Calculated properties

crystal  case  theory  remark  (+2/+1) charge transition level above the a-In2O3 VBM [eV]
an O vacancy with 2 Al in place of 2 Hf beside it near the interface of amorphous HfO2 on amorphous In2O3  2.0 Å into the amorphous HfO2 from interface 1  r2SCAN  one site in one model; a metastable level in HSE06; the defect moves or rebonds away from this site; includes a wider rearrangement of the stack; involves a charge at which the stack's own anions bond to each other; the same calculation in HSE06 missed its lab check  0.84